Simulation summary

- bare TiN(100) slab, (ethylcyclopentadienyl)(pyrrolyl)ruthenium adsorbed on a full inhibitor layer of bis(dimethylamino)dimethylsilane (bound by SiMe2(NMe2)2 → SiC4H12N* + C2H6N*; 1.1 per nm²), 1.78 nm² supercell: transition-state theory on r2SCAN+rVV10 (remark: not checked against measurements; its electronic state is in doubt; with estimated vibrations) Arrhenius activation energy of molecular desorption (250 °C) 0.60 eV, log10 of the prefactor of molecular desorption in s⁻¹ (250 °C) 18.0, log10 of the rate constant of molecular desorption in s⁻¹ (150 °C) 10.8, log10 of the rate constant of molecular desorption in s⁻¹ (250 °C) 12.2
- clean (111) surface of copper, RuO4 adsorbed on a full inhibitor layer of butyl(dimethylamino)dimethylsilane (bound by SiMe2(nBu)(NMe2) → SiC8H20N* + ½ H2; 1.3 per nm²), less one molecule per cell,, 1.48 nm² supercell: transition-state theory on optB88-vdW//r2SCAN+rVV10 (remark: not checked against measurements; a better pose may have been missed; with estimated vibrations) Arrhenius activation energy of molecular desorption (250 °C) 2.94 eV, log10 of the rate constant of molecular desorption in s⁻¹ (150 °C) -18.0, log10 of the rate constant of molecular desorption in s⁻¹ (250 °C) -11.3, log10 of the rate constant of molecular desorption in s⁻¹ (350 °C) -6.8
- amorphous HfO2 with 6.7 OH per nm², (cyclopentadienyl)tris(dimethylamido)hafnium adsorbed on a full inhibitor layer of trimethoxy(phenyl)silane (bound by SiPh(OMe)3 + H* → SiC8H11O2* + CH4O; 2.5 per nm²), 1.19 nm² cell: optB88-vdW//r2SCAN+rVV10 (remark: not checked against measurements; one patch of a glass that a learned potential made) molecular adsorption energy (negative if bound) -1.06 eV
- α-cristobalite SiO2(101) with 4.9 NH2 per nm², reaction Mo(CO)6 → MoC6O6(NH2)* (in which the surface's Si-N bond parts, with what it took from the surface in brackets), 1.63 nm² cell: optB88-vdW//r2SCAN+rVV10 (remark: r2SCAN+rVV10 missed its lab check on barriers; the slab has a lower form; the surface is metastable, as it has a lower form) activation barrier (from the adsorbed state) 1.55 eV, transition-state energy (relative to the separated reactants) 0.92 eV